PBEsol on HSE06 geometries gives Ca on Ga's site next to interstitial F in wurtzite GaN in P63mc (charge -1, spin 1/2, about C1 symmetry, nucleus: F with 3 Ga at 2.00 to 2.19 Å, 1 Ca at 2.19 Å and 1 N at 2.25 Å, part of the defect, 2.25 Å from the atom with the most spin) (remark: in a test radical the isotropic part was over 25% off the all-electron value) an isotropic part of the fluorine-19 hyperfine coupling of 27.5 MHz and an anisotropic hf coupling A_aniso of ¹⁹F (A∥ = A_iso + 2A_aniso) of 90.1 MHz.